Computed values

compound; case; theory; sulfur height increase Δh at 8.77 fs [Å]; sulfur height increase Δh at 19.62 fs [Å]; sulfur height increase Δh at 35.22 fs [Å]; sulfur height increase Δh at 55.25 fs [Å]; sulfur height increase Δh at 84.97 fs [Å]
monolayer of MoS2; recoil ejection of S from the surface, kick along the outward normal to the S atom, which has 3 S-Mo bonds to the surface and is outermost, 1.40 nm² cell at 0 K, one trajectory after a recoil of 6.535 eV; r²SCAN molecular dynamics; 0.53; 1.05; 1.57; 2.01; 2.53